Simulation summary

We ran r²SCAN on Ag<sub>4</sub>ZnGa<sub>3</sub> (Immm) and found that its volume is 17 Å^3/atom.